| formula | case | theory | remark | isotropic ³¹P hyperfine coupling a [MHz] | axial ³¹P hyperfine coupling b (A∥ = a + 2b) [MHz] |
|---|---|---|---|---|---|
| zinc-blende GaP | tin substituting for phosphorus (Sn_P), charge 0, spin 1/2, about C1 symmetry, nucleus: P with 4 Ga at 2.34 to 2.37 Å, 3.91 Å from the atom with the most spin | DD-PBE0 on HSE06 geometries | the isotropic part lacks core polarization | 37.5 | 22.3 |